formula	theory	remark	adatom binding energy relative to the free atom (negative = bound) [eV]
single Mn atom adsorbed on the Cu(100) surface at a biaxial tensile strain of 3%	r2SCAN+rVV10	this method missed its lab check on metal adatoms	-2.851